First-principles data

Al(N(CH3)2)(CH3) on the Al-terminated Al3Ta(110) surface / r²SCAN+rVV10//rev-vdW-DF2 (remark: the same calculation in rev-vdW-DF2 missed its lab check) / energy of formation from Al(s), CH4(g), NH3(g) and H2(g): 0.90 eV
reaction Mo(N(CH3)2)4(g) + 16/3 O3(g) → Mo(s) + 8 CO2(g) + 12 H2(g) + 2 N2(g) / r²SCAN+rVV10//rev-vdW-DF2 (remark: this method missed its lab check, putting depositions too far uphill) / reaction energy from total electronic energies: -37.03 eV / reaction free energy at 200 °C with each gas at 1 bar: -48.57 eV / reaction free energy at 300 °C with each gas at 1 bar: -50.52 eV / reaction free energy at 400 °C with each gas at 1 bar: -52.49 eV
an adlayer of NH on Si-terminated ZrSi2(021) (axes c < a < b), 0.92 nm² cell / rev-vdW-DF2 (remark: not checked against measurements; the surface itself rearranges; at best metastable in rev-vdW-DF2; may be far too high, as forms that rebuild the surface were set aside) / ΔE_f per adsorbate at 17.5 nm^-2 vs. NH3(g) and H2(g), mean: -0.21 eV
amorphous SiO2 with 4.1 OH per nm², reaction O-H* + SiCl4 → O-SiCl3* + HCl, 1.45 nm² cell / r²SCAN+rVV10 (remark: one patch of a glass that a learned potential made; the slab has a lower form) / atoms-in-molecules (AIM) charge of the reacting Si atom at the transition state: 3.02 e / atoms-in-molecules (AIM) charge of the reacting Cl atom at the transition state: -0.75 e
Al_i in amorphous SiO2, q = +3, E_F = E_g/2 above the VBM, average of the lowest-energy sites of all cells / DD-PBE0 on r²SCAN geometries (remark: not checked against measurements; a learned potential made the glass) / E_sol vs. isolated Al atom: -1.41 eV
the reaction CH3CH(CH2)CH3* → CH3CH(CH2)CH2* + H* on Al/Ir-terminated IrAl(110) / optB88-vdW//rev-vdW-DF2 (remark: the same calculation in rev-vdW-DF2 missed its lab check) / activation energy from the adsorbed reactant: 0.59 eV
the gas-phase dissociative ionization e⁻ + IrO2F2 → IrOF2 + O⁺ + 2 e⁻ / ωB97M-V//ωB97X-D3(BJ) (remark: not checked against measurements) / thermodynamic threshold (T = 0 K): 16.68 eV
perovskite phase of SrZrO3, (001)-oriented film under -2% biaxial strain, space group P21/m / PBEsol (remark: not checked against measurements) / strain energy relative to the unstrained cell: 51.2 meV per formula unit / in-plane stress (σ_xx + σ_yy)/2 (tensile positive): -6.2 GPa
Ca-doped monoclinic HfO2 (P21/c) with Ca on 9.38% of cation sites and charge-compensating vacancies on 4.69% of O sites, σ = 0, single SQS configuration, Hf29Ca3O61 / r²SCAN+rVV10 (remark: not checked against measurements) / ⟨ε_∞⟩: 4.39
Cu (Fm-3m), B migration by the interstitial mechanism, path: the lowest for long-range travel / r2SCAN (remark: the same calculation in PBEsol missed its lab check) / lowest principal value of the migration dipole tensor, P_saddle − ⟨P_ground⟩ with the ground state averaged over its orientations (positive when it dilates the lattice): -6.2 eV / intermediate principal component of the activation elastic dipole, saddle point minus orientation-averaged ground state (positive if it expands the crystal): -1.2 eV / max. principal value of the migration dipole tensor, transition state minus orientational average of the ground state (> 0 for expansion): 12.2 eV
Si3N4/Al0.25Ga0.75N (polar faces), N atom (bonded to 1 N at 1.61 Å and 2 Si at 1.69 to 1.78 Å; 0.0 Å from the defect's centre; 3.5 Å into the amorphous Si3N4 from the interface at the metal face (0001) of Al0.25Ga0.75N) at an N dangling bond (backed by two Si) (charge +1; 3.5 Å into the amorphous Si3N4 from the interface at the metal face (0001) of Al0.25Ga0.75N) in a stack / r²SCAN ΔSCF on HSE06 geometries (remark: atoms' shifts narrowly missed their lab check; one small model of the interface) / ΔE_B(N 1s) relative to the same atom in the defect-free system: 1.15 eV
zinc-blende GeSi, Li on the Si site / HSE06 / distance between Li and its nearest neighbor Ge in the -2 charge state: 2.32 Å / displacement of Li from the lattice site in charge state -2: 0.24 Å / distance between Li and its nearest neighbor Ge in the -3 charge state: 2.26 Å / displacement of Li from the lattice site in charge state -3: 0.25 Å
a-Ta2O5 with an OH site density of 4.7 sites/nm², reaction [C6H5N]H* + Hf(NMe2)4 → [C6H5N]Hf(NMe2)3* + HNMe2 (Hf(NMe2)4 = tetrakis(dimethylamido)hafnium) at a full inhibitor layer of aniline (bound by aniline + OH* → C6H6N* + H2O; 3.9 per nm²), less one molecule per cell,, 1.27 nm² periodic slab, gas held at 10 Pa / transition-state theory on r²SCAN+rVV10 (remark: not checked against measurements; from a constrained structure, not a true saddle; one patch of a glass that a learned potential made; the slab has a lower form; the true top may be higher; with estimated vibrations) / log₁₀ of the Arrhenius prefactor for the surface reaction starting from the adsorbed state, in s⁻¹, at 250 °C: 8.5 / base-10 logarithm of the unimolecular rate constant from the adsorbed state in s⁻¹ at 250 °C: 0.7
monoclinic gallium(III) oxide, Te on the O site, O sublattice position coordinated by 3 Ga atoms, mean separation 1.91 Å, total spin magnetization 1 μB (charge state +5), 0 μB (charge state +4) / DD-r²SCAN (remark: it has rearranged away from the named sites; one charge is never the lowest (negative U); the same atoms are lower as another defect; an unsure charge correction; the host also self-traps holes; such values missed their lab check) / photon energy of vertical emission on hole capture at charge +4, if radiative: 0.39 eV / vertical excitation energy from the VBM to the defect level, initial charge state +5: 3.16 eV
Me-amd* + SiI* formation from SiIN(C(CH3)(NCH3))(CH3)* on (110)-oriented, Ru/Si-terminated RuSi in its CsCl-type phase, Me-amd: N,N'-dimethylacetamidinate / r²SCAN+rVV10//rev-vdW-DF2 (remark: the same calculation in rev-vdW-DF2 missed its lab check; the saddle has no imaginary mode on a rigid slab) / activation energy from the adsorbed reactant: 0.47 eV
trisilylamine adsorbed on bare anatase TiO2(101), coverage 0.86 per nm², intact / rev-vdW-DF2//r²SCAN+rVV10 (remark: not checked against measurements; at best metastable, as a reacted form is lower in r2SCAN+rVV10) / adsorbate binding energy E_b (more negative = stronger binding): -0.75 eV